Calculated properties

bare AlN(10-10) surface, C atom (bonded to H and 2 C; one of 5 alike) of intact adsorbed aniline, surface concentration Γ = 1.08 nm⁻² by PBEsol ΔSCF on r2SCAN+rVV10 geometries (remark: not checked against measurements) -> core-level C 1s binding-energy shift (relative to C bonded to H and 2 C in gaseous aniline, 1.39 and 1.40 Å from its heavy neighbours) 0.37 eV
Ru(0001) (clean surface), C atom (in C4H10NSi; bonded to 3 H and C) of reacted SiH3(NEt2) (split into C4H10NSi (on Ru) and 3 × H (on Ru)), surface concentration Γ = 0.99 nm⁻² by PBEsol ΔSCF on r2SCAN+rVV10 geometries (remark: not checked against measurements; other products may be lower; the hole is probably overscreened in this small cell; a charge-transfer final state, so the main line may lie higher) -> core-level C 1s binding-energy shift (relative to C bonded to 3 H and C in gaseous SiH3(NEt2), after adding the adsorbate-free surface's work function) -0.30 eV
bare RuAl(110), C atom (in C4H9S; bonded to 2 H and 2 C; one of 2 alike) of reacted BuSH (split into C4H9S (on Ru) and H (on Ru)), coverage 1.00 per nm² by r2SCAN ΔSCF on r2SCAN+rVV10 geometries (remark: not checked against measurements; other products may be lower) -> core-level C 1s binding-energy shift (relative to C bonded to 2 H and 2 C in gaseous BuSH, 1.52 and 1.53 Å from its heavy neighbours, after adding the adsorbate-free surface's work function) -1.20 eV, initial-state part of the C 1s shift (relative to C bonded to 2 H and 2 C in gaseous BuSH, 1.52 and 1.53 Å from its heavy neighbours, after adding the adsorbate-free surface's work function) 0.85 eV, final-state (screening) part of the C 1s shift (relative to C bonded to 2 H and 2 C in gaseous BuSH, 1.52 and 1.53 Å from its heavy neighbours, after adding the adsorbate-free surface's work function) -2.05 eV
Cl–Si(100)(2×1) with one Si–Cl bond per dimer atom, C atom (in C6H10; bonded to 2 C, and to Si of the surface) of reacted 3-hexyne (turned into C6H10Cl (with Cl from the slab, on Si)), surface concentration Γ = 0.85 nm⁻² by r2SCAN ΔSCF on r2SCAN+rVV10 geometries (remark: not checked against measurements; other products may be lower) -> core-level C 1s binding-energy shift (relative to C bonded to 2 C in gaseous hexyne) -0.53 eV, initial-state part of the C 1s shift (relative to C bonded to 2 C in gaseous hexyne) 1.90 eV, final-state (screening) part of the C 1s shift (relative to C bonded to 2 C in gaseous hexyne) -2.43 eV
OH-terminated bixbyite In2O3(111) with a bridging OH density of 3.4 nm⁻², C atom (in C9H24HfN3; bonded to 2 H, N and C; one of 3 alike) of the adsorbed product of the step O-H* + Hf(NEtMe)4 → O-Hf(NEtMe)3* + HNEtMe, surface concentration Γ = 0.56 nm⁻² by PBEsol ΔSCF on r2SCAN+rVV10 geometries (remark: not checked against measurements; the product may have lower forms) -> C 1s binding energy shift relative to C bonded to 2 H, N and C in gas-phase Hf(NEtMe)4 -1.35 eV
SiO2 on 4H-SiC(0001) and (000-1), C atom (bonded to 4 Si at 1.79 to 1.86 Å; 2.7 Å from the defect's centre; 1.6 Å into the 4H-SiC from the interface at the Si face (0001) of 4H-SiC) at interstitial H (charge 0; spin moment 1 μB; 0.6 Å into the amorphous SiO2 from the interface at the Si face (0001) of 4H-SiC) in a stack by r2SCAN ΔSCF on HSE06 geometries (remark: atoms' shifts narrowly missed their lab check; one small model of the interface; the mean of any spin-split line) -> C 1s binding energy minus its average over interior sites of the 4H-SiC without the defect -0.68 eV
bare NiAl(110) surface, C atom (bonded to 2 C and N) of intact adsorbed aniline, surface concentration Γ = 1.08 nm⁻² by r2SCAN ΔSCF on r2SCAN+rVV10 geometries (remark: not checked against measurements) -> core-level C 1s binding-energy shift (relative to C bonded to N and 2 C in gaseous aniline, after adding the adsorbate-free surface's work function) -0.64 eV, initial-state part of the C 1s shift (relative to C bonded to N and 2 C in gaseous aniline, after adding the adsorbate-free surface's work function) 1.62 eV, final-state (screening) part of the C 1s shift (relative to C bonded to N and 2 C in gaseous aniline, after adding the adsorbate-free surface's work function) -2.26 eV
Si0.5Ge0.5(100)-(2×1):H with one H per dimer atom, C atom (in C5H11O2; bonded to 4 C) of reacted tBuCOOH (turned into C5H11O2 (with H from the slab, on Si)), surface concentration Γ = 0.82 nm⁻² by HSE06 ΔSCF on r2SCAN+rVV10 geometries (remark: not checked against measurements; one random arrangement of the alloy; other products may be lower) -> core-level C 1s binding-energy shift (relative to C bonded to 4 C in gaseous tBuCOOH) -1.41 eV
clean monoclinic HfO2(-111) slab, C atom (bonded to 2 H and C, and to Hf of the surface; one of 2 alike) of intact adsorbed C2H4, surface concentration Γ = 0.76 nm⁻² by HSE06 ΔSCF on r2SCAN+rVV10 geometries (remark: not checked against measurements) -> C 1s XPS chemical shift referenced to the C atom bonded to C and 2 H in the free C2H4 molecule -0.65 eV
OH-terminated amorphous Al2O3 (7.2 OH nm⁻²), C atom (bonded to O and 2 C; C-O 1.27 Å, C-C 1.39 to 1.54 Å) of intact adsorbed hexafluoroacetylacetone (enol), surface concentration Γ = 0.90 nm⁻² by PBEsol ΔSCF on r2SCAN+rVV10 geometries (remark: not checked against measurements; one small patch, and a learned potential made the glass; the surface is metastable, as it has a lower form; less sure, as electrons probably drifted into a level that the hole pulls down) -> C 1s binding energy shift relative to C bonded to O and 2 C in gas-phase Hhfac (heavy-atom neighbors at 1.31, 1.36 and 1.52 Å) -1.14 eV
(101) face of alpha-cristobalite SiO2 carrying 4.9 hydroxyls per square nanometre as single silanols, C atom (in C4H14N3Zr; bonded to 3 H and N; one of 4 alike) of the adsorbed product of the step O-Zr(NMe2)3* + NH3 → O-Zr(NH2)(NMe2)2* + HNMe2 (earlier: Zr(NMe2)4 binds at O-H and loses NMe2 as HNMe2), surface concentration Γ = 0.61 nm⁻² by r2SCAN ΔSCF on r2SCAN+rVV10 geometries (remark: not checked against measurements; the product may have lower forms) -> ΔBE(C 1s) relative to C bound to 3 H and N in Zr(NMe2)4(g) -0.21 eV, carbon 1s binding-energy shift due to initial-state effects, relative to C bonded to 3 H and N in an isolated TDMAZr molecule 0.34 eV, final-state (screening) part of the C 1s shift (relative to C bonded to 3 H and N in gaseous Zr(NMe2)4) -0.55 eV
bare Ir(111), C atom (in CH3; bonded to 3 H, and to Ir of the surface) of the adsorbed product of the step InMe3 → InMe2* + Me*, coverage 0.98 per nm² by r2SCAN ΔSCF on r2SCAN+rVV10 geometries (remark: not checked against measurements; the product may have lower forms) -> C 1s CLS (ref.: C bonded to 3 H and In in InMe3 gas, WF of adsorbate-free surface added) -0.99 eV, initial-state part of the C 1s shift (relative to C bonded to 3 H and In in gaseous InMe3, after adding the adsorbate-free surface's work function) 1.59 eV, final-state (screening) part of the C 1s shift (relative to C bonded to 3 H and In in gaseous InMe3, after adding the adsorbate-free surface's work function) -2.58 eV
hydroxylated m-ZrO2(-111) at a bridging OH coverage of 4.5 nm⁻², C atom (in C6H4N3; bonded to N and 2 C; one of 2 alike) of reacted benzotriazole (split into C6H4N3 (on Zr) and H (on O)), surface concentration Γ = 0.75 nm⁻² by PBEsol ΔSCF on r2SCAN+rVV10 geometries (remark: not checked against measurements; other products may be lower) -> core-level C 1s binding-energy shift (relative to C bonded to N and 2 C in gaseous benzotriazole, 1.36, 1.39 and 1.41 Å from its heavy neighbours) -1.60 eV
Mo(110) (clean surface), C atom (bonded to 2 H and 2 C) of intact adsorbed (2,4-dimethylpentadienyl)(ethylcyclopentadienyl)ruthenium, surface concentration Γ = 0.89 nm⁻² by PBEsol ΔSCF on r2SCAN+rVV10 geometries (remark: not checked against measurements; partly dissociated, with a bond stretched by over 18%; the hole is probably overscreened in this small cell; a charge-transfer final state, so the main line may lie higher) -> core-level C 1s binding-energy shift (relative to C bonded to 2 H and 2 C in gaseous Ru(EtCp)(dmpd), after adding the adsorbate-free surface's work function) -0.07 eV
4H-SiC, Cl on the C site next to H in an interstitial position, 4H polytype, charge +2, on the C site with 4 Si at 1.89 Å, atom: C with 4 Si at 1.83 to 1.90 Å, 3.2 Å from the defect by r2SCAN ΔSCF (remark: such values missed their lab check) -> C 1s binding energy shift with respect to the corresponding site in the pristine bulk 1.01 eV, ΔE_B(C 1s) relative to the perfect-crystal C site average 0.99 eV, initial-state contribution to the C 1s core-level shift relative to the same site in the perfect crystal 1.02 eV, core-hole screening component of the carbon 1s XPS chemical shift vs. the same crystallographic site in the defect-free crystal -0.01 eV
β-Si3N4(0001) with 6.0 NH2 and 6.0 NH per nm², C atom (in C2H7GaN; bonded to 3 H and C) of the adsorbed product of the step N-GaEt2* + NH3 → N-GaEt(NH2)* + C2H6 (earlier: GaEt3 binds at N-H and loses Et as C2H6), coverage 0.67 per nm² by r2SCAN ΔSCF on r2SCAN+rVV10 geometries (remark: not checked against measurements; the product may have lower forms) -> shift in carbon 1s binding energy from that of carbon bonded to 3 H and one C in gaseous triethylgallium (TEG) -1.44 eV, initial-state part of the C 1s shift (relative to C bonded to 3 H and C in gaseous GaEt3) -0.50 eV, final-state (screening) part of the C 1s shift (relative to C bonded to 3 H and C in gaseous GaEt3) -0.94 eV